| Crystal | Method | ΔH<sub>diss</sub>(298 K) of the bond [kJ/mol] |
|---|---|---|
| the gas-phase reaction BF3(NMe3) → BF3 + NMe3 | CCSD(T)//PBE0-D3(BJ) | 124.2 |